DFT results

baddeleyite-type hafnium dioxide, Ru_Hf, μ_tot(q = -1) = 1 μB, μ_tot(q = -2) = 0 μB; HISS (remark: such values missed their lab check); emission linewidth at 0 K for electron capture by the -1 charge state 0.54 eV
substitutional defect Se_Hf in an unsupported 1T-HfSe2 sheet one monolayer thick; r2SCAN+rVV10 (remark: the carrier is lower when delocalised; one charge is never the lowest in HSE06 (negative U); such values missed their lab check); E(0/1−) - E_VBM 1.30 eV; E_CBM - E(0/1−) -0.35 eV; ε(0/-1) − E_vac -4.60 eV; E(1−/2−) - E_VBM 1.12 eV; E_CBM - E(1−/2−) -0.17 eV; ε(-1/-2) − E_vac -4.78 eV
AlEt3 adsorbed on bare rutile SnO2(110), undissociated, 0.78 molecules/nm²; RPBE-D3//r2SCAN+rVV10 (remark: not checked against measurements; its spin isn't that in which it was relaxed; the gap nearly closes, so it's sensitive to the cell and method; depends on the slab's thickness; counts from the monomer, though the vapour can be largely dimers; at best metastable, as a reacted form is lower in r2SCAN+rVV10); energy of adsorption, negative when adsorption is favorable -2.07 eV
an isolated pair of neutral Y and Tc atoms, lowest electronic state found, spin-unrestricted; scalar-relativistic r2SCAN; ⟨S^2⟩ at 1.3 Å separation 0.00; ⟨S^2⟩ at 1.4 Å separation 0.00; ⟨S^2⟩ at 1.5 Å separation 0.00; ⟨S^2⟩ at 1.6 Å separation 0.00; ⟨S^2⟩ at 1.8 Å separation 2.01; ⟨S^2⟩ at 2 Å separation 2.03